First-principles data

HSE06 on r2SCAN geometries run on amorphous InGaZnO4, O atom (bonded to 1 In and 3 Zn at 1.92 to 2.24 Å), defect-free, quenched sample 1 (remark: such values missed their lab check; a learned potential made the glass) finished: ¹⁷O quadrupole coupling constant (C_Q) = -1.79 MHz